Computed values

rhombohedral Bi₂GeS₄ in R3̄m, rhombohedral by r²SCAN+rVV10 shifted to the HSE06 gap → refractive index at long wavelengths 3.87, electronic permittivity 15.0, refractive index at 589 nm 5.16, birefringence at long wavelengths 0.219, birefringence at 589 nm 0.818, onset of direct absorption at 1 per μm 1.67 eV